{"compound": "Ti₅CoSb₂", "space_group": "I4/mcm, no. 140", "system": "(110)-oriented surface", "method": "r2SCAN", "surface energy [J/m2]": 1.21}
{"compound": "Mg₂Si", "space_group": "Fm3̄m, no. 225", "system": "(111)-oriented surface", "method": "DD-RSH-CAM, as a correction to r2SCAN+rVV10", "ionization energy (IE) calculated with the DD-RSH-CAM hybrid functional [eV]": 3.34, "DD-RSH-CAM electron affinity [eV]": 2.80}